orthorhombic Ga3Zn2Zr in Cmmm by r2SCAN -> V_zz at the Zr nucleus 1.02 ×10²¹ V/m², quadrupole asymmetry parameter for zirconium 0.21, magnitude of the Zr quadrupole coupling constant 4.34 MHz, highest ν_NQR(Zr) 1.29 MHz, V_zz at the Zn nucleus -1.32 ×10²¹ V/m², quadrupole asymmetry parameter for zinc 0.82